Simulation summary

gaseous CrO2(OEt)2, name: diethoxodioxochromium / B2GP-PLYP-D3(BJ)//ωB97X-D3(BJ) (remark: not checked against measurements; the double hybrid and the other functionals disagree) / electron affinity at the fixed neutral geometry: 0.37 eV